DFT results

Zr2CrPd (space group P4/mmm) was studied in r²SCAN, where its optical reflectivity R at 450 nm equals 47 %, its optical reflectivity R at 550 nm equals 57 %, its optical reflectivity R at 633 nm equals 55 % and its optical reflectivity R at 650 nm equals 56 %.